TaRu5Si4 in P4/mmm, no. 123, (110)-plane biaxial strain: +1.5% by GGA-PBEsol => lowest optical-branch frequency at the BZ center (negative for an imaginary mode) 31.71 1/cm
Ba2CoSn in R3m, no. 160 by r²SCAN => lowest optical-branch frequency at the BZ center (negative for an imaginary mode) 56.46 1/cm